Calculated properties

We ran MACE-MPA-0 (machine-learned potential) on Rb2NiTe2 (Immm) (-1% uniaxial strain along [010]) and found that its lowest optical phonon at the zone centre (negative if imaginary) is 44.76 cm⁻¹. We ran PET-OMAD-S (machine-learned potential) on Ti₃AlN₄ (P3m1) and found that its elastic constant C44 is 76.02 GPa, its Poisson's ratio (Hill average) is 0.328, its longitudinal speed of sound in a polycrystal is 8.654 km/s, its transverse speed of sound in a polycrystal is 4.378 km/s and its elastic Debye temperature is 647.2 K.